Simulation summary

Sr3Ca3Zn2 (space group Pmmm), 1 + 1 superlattice / SevenNet-l3i5 (machine-learned potential) / bulk modulus B0 14 GPa
Ag3Cu3Ba4 (space group P2_1/m), 2 + 2 superlattice / DFT-PBEsol / electronic density of states near the Fermi level (within about 0.4 eV) 0.518 states/eV per atom
ordered RuSi0.5Ge0.5 (space group Fm-3m), 1 + 1 superlattice / PET-MAD-S 1.6 (machine-learned potential) / volume per atom 13.0 Å³ per atom
Mo3Nb2Ti (space group Cmmm) / DFT-r2SCAN / E_form -0.10 eV atom⁻¹